Calculated properties

Rb3NbSe3Te (R3m), neutral Rb interstitial (Rb(i)), 32-atom cell, from the pure elements / HSE (remark: doubtful: it includes the strain energy of another functional's geometry) / formation energy 0.57 eV
IrNiCu2 (110) surface (P4mm), 7.4 Å film / r2SCAN+rVV10 / surface energy 2.63 J/m2
Cd2ZnHg3S5Te (P1) / Stillinger-Weber (force field) / transverse speed of sound in a polycrystal 2.107 km/s / elastic Debye temperature 238.4 K
RhNi2Al3 (110) surface (P4/mmm), 12.3 Å film / HSE / work function 4.87 eV
Ta3VW4 (P4/mmm) / PET-OMAD-S (machine-learned potential) / volume 16.0 Å³/atom
PtAg2Hg2Cu3 (Pmmm) / AM05 (remark: doubtful: it includes the strain energy of another functional's geometry) / energy of mixing from PtHg4Cu3 and PtAg4Cu3 in the Pmmm structure -25.49 meV/atom
Ba2ZnO3 (C2/c) / HSE / theoretical widest gap near the Fermi level 4.437 eV / theoretical gap between filled and empty levels 4.437 eV
Co6Pd (P-3m1), Pt substituting for Co (site 2 of 6), 8.33% Pt / vdW-DF / density of states within about 0.4 eV of the Fermi level 1.112 states/eV per atom / spin polarisation near the Fermi level -66.03 % / net spin moment of the cell 19.33 μB / largest spin moment on one atom 1.928 μB
InGa2Al4N7 (R3m), neutral Al vacancy (V(Al)) (site 3 of 4), 42-atom cell / HSE / theoretical widest gap near the Fermi level 1.152 eV / theoretical gap between filled and empty levels 0.185 eV / net spin moment of the cell 3 μB / largest spin moment on one atom 0.591 μB
Mg2TiAu3 (P4/mmm), (101) surface, 12.1 Å film / r²SCAN / magnetic moment 0.20 μB/atom
LiYCu2P2 (10-10) surface (P-3m1), 10.2 Å film / optB88-vdW / work function 4.49 eV
Ag2GeS2Se (Cmc2_1) / r²SCAN / formation energy -0.29 eV/atom
ordered La2FeAl0.5Ga0.5C (I4/mmm) / r2SCAN+rVV10 / density of states within about 0.4 eV of the Fermi level 0.727 states/eV per atom / spin polarisation near the Fermi level -3.15 % / largest spin moment on one atom 1.948 μB
ordered Sn0.1Si0.9 (I-4) / M11 / theoretical widest gap near the Fermi level 5.395 eV / theoretical gap between filled and empty levels 5.395 eV
La4YGa5 (101) surface (P4/mmm), 10.8 Å film / LDA (remark: doubtful: it includes the strain energy of another functional's geometry) / surface energy 1.26 J/m2
MgCdZn2Se4 (P3m1), neutral Mg-on-Cd antisite, 32-atom cell, from the pure elements / PET-MAD-S 1.6 (machine-learned potential) / formation energy -1.48 eV
HfZr3VN5 (I4mm) / GGA-PBEsol (remark: not the ground state) / density of states within about 0.2 eV of the Fermi level 0.481 states/eV per atom / spin polarisation near the Fermi level 26.05 % / shear modulus (Hill average) 151.9 GPa / Young's modulus (Hill average) 380.7 GPa / elastic constant C11 454.9 GPa / elastic constant C12 207.5 GPa
BaCoGa4 (Pmma), Au substitutional on Co (Au(Co)), 1 in 4 / r²SCAN / lattice constant a 7.773 Å / lattice constant b 4.065 Å / lattice constant c 7.852 Å / mean distance from the doped site to its 8 nearest neighbours 2.695 Å / change in volume per atom 3.004 %
La4CuZn (P4/mmm) / GGA-PBEsol / volume 26.6 Å³/atom
Ti3Ta2C4 (C2/m) / r²SCAN / density of states within about 0.2 eV of the Fermi level 0.304 states/eV per atom
CaBiO2I (Cmcm), (110) surface, 15.7 Å film / r²SCAN / electron affinity 2.10 eV
Ga2B5P6Sb (R3m), neutral P vacancy (V(P)) (site 6 of 6), 42-atom cell, from the pure elements / PET-OMAD-S (machine-learned potential) / formation energy 1.02 eV
beta-As2Te3, ultrathin sheet, 3 layers / LDA (VWN) / theoretical band gap 0.35 eV [experimental value: bulk As2Te3 (C2/m): band gap 1.0 eV (298 K)]
MgScNiCu (F-43m), Cd substituting for Sc, 1 in 8 / r²SCAN / density of states within about 0.4 eV of the Fermi level 0.574 states/eV per atom
WSi, (101) film, about 11 Å thick, with Ge for the outermost Si / r²SCAN / density of states within about 0.2 eV of the Fermi level 0.329 states/eV per atom
ordered Mg0.2Zn0.8S0.6Te0.4 (11-20) surface (R3m), 4.0 Å film / HSE / ionization potential 6.57 eV
Ag2MnSbSe4 (Pmn2_1), neutral Ag vacancy (V(Ag)), 32-atom cell, from the pure elements / r2SCAN+rVV10 (remark: doubtful: it includes the strain energy of another functional's geometry) / formation energy 0.45 eV
MgAg3ZnGa (001) surface (P2_1/m), 8.9 Å film / WC / density of states within about 0.2 eV of the Fermi level 0.314 states/eV per atom
USi3 (Pm-3m), Hf substituting for U, 12.5% Hf / HSEsol / density of states within about 0.4 eV of the Fermi level 0.455 states/eV per atom
V3WRu2 (010) surface (Cmmm), 6.4 Å film / GGA-PBEsol / density of states within about 0.2 eV of the Fermi level 1.179 states/eV per atom
Sr3MgIn (C2/c), Cd substitutional on In (Cd(In)), 1 in 6 / PET-MAD-S 1.6 (machine-learned potential) / substitution energy 0.58 eV
YFePd6 (P4/mmm), Sr substituting for Y, 1 in 4 / GGA-PBEsol / density of states within about 0.4 eV of the Fermi level 0.765 states/eV per atom / spin polarisation near the Fermi level -13.87 % / net spin moment of the cell 16.79 μB / largest spin moment on one atom 3.359 μB